According to r2SCAN+rVV10, one NO molecule in H-free a-SiO_xC_y with 9 at.% C (cell composition Si42C10O64) (transition state, bottleneck of one cell, ring atoms: 10 Si, 1 C and 9 O, center to nearest atom of unperturbed glass: 2.35 Å, shortest contact: 2.46 Å for N–O) (remark: the glass is a bond-switching model; the search can miss sites where the gas takes an electron or reacts) has a net AIM charge on the molecule of -0.01 e, a ratio of the molecule's spin magnetic moment to its gas-phase value of 0.97, a molecular bond length of 1.169 Å, a maximum host-atom displacement of 0.14 Å and a host strain energy of 0.12 eV.
According to scalar-relativistic CCSD(T), a two-atom system of uncharged F and Br in free space (lowest state found, head-on (180° c.m. scattering), c.m. energies) (remark: not checked against measurements) has a minimum approach distance at an energy of 1000 eV of 0.4297 Å and a minimum approach distance at an energy of 3000 eV of 0.2807 Å.
At the r2SCAN level, an In atom (bonded to 6 O at 2.08 to 2.35 Å) (the lower in coupling of 2 such) in amorphous oxide of In and Ga in the atomic ratio 2:1 (no defects, quench #2) (remark: such values missed their lab check, which had only other elements; a learned potential made the glass) shows a QCC C_Q for In-115 of 196 MHz and an EFG asymmetry parameter η of 0.85.
According to r2SCAN+rVV10, the etch step (*N)2(*NH)SnF + HF(g) → (*N)2SnF2···*NH2 (HF adding across the Sn-N back bond (to *NH); Sn in place of the reacting Si atom) on (0001) surface of β-Si3N4 terminated by NH2 (6.0 nm⁻²) and NH (6.0 nm⁻²) (simulation box with 1.50 nm² in-plane area) has a ΔZPE_ads (before reaction) of 0.05 eV and a ZPE correction to the reaction energy (separated reactants → product) of 0.14 eV.
At the r2SCAN-D4//ωB97X-D3(BJ) level, the gas-phase dissociative ionization e⁻ + Se(NHMe)2 → Se(NHMe) + NHMe⁺ (rearranged) + 2 e⁻ (remark: not checked against measurements) shows a thermodynamic threshold energy at 0 K of 8.07 eV.
At the HSE06 + Boltzmann transport with a constant mean free path level, Heusler LuPd2In (space group Fm-3m) (r2SCAN structure) (remark: the same calculation in r2SCAN missed its lab check; the mean Hall coefficient's sign depends on the scattering that is assumed) shows an ordinary low-field Hall coefficient R_H at 295 K (negative for electrons) of 0.810 ×10⁻¹⁰ m³/C.
According to harmonic transition-state theory on r2SCAN+rVV10//rev-vdW-DF2, CH3NH2* dissociation to CH2NH2* + H* at the (111) surface of iridium (remark: the same calculation in rev-vdW-DF2 missed its lab check on barriers) has a log10 k_fwd (s⁻¹) at 200 °C of 4.9, a log10 k_fwd (s⁻¹) at 300 °C of 6.2, a log10 k_fwd (s⁻¹) at 400 °C of 7.1, a log10 k_b (s⁻¹ per site, unit coverages) at 300 °C of 3.6 and a common logarithm of the reaction probability per molecule striking the surface from the gas at 300 °C of 0.0.
At the PBEsol level, AlN (wurtzite), Mg content 8.33% and Hf content 8.33% of cation sites ((0001) epitaxial film, +2% biaxial strain, alloy modeled by one Al40Mg4Hf4N48 SQS) (remark: not checked against measurements) shows a cell length a of 3.243 Å and a unit-cell edge c of 4.914 Å.